Simulation summary

r²SCAN + T-matrix run on 3C-SiC (space group F-43m), H on C's site, charge +3 (remark: not checked against measurements; the defect's scattering is probably a little low; a charged defect's resonance can depend on the cell's size; rough, as an atom is too loosely held to be harmonic) finished: lowest resonant phonon-scattering frequency (sharp or broad, from the scattering phase shifts) = 4.6 THz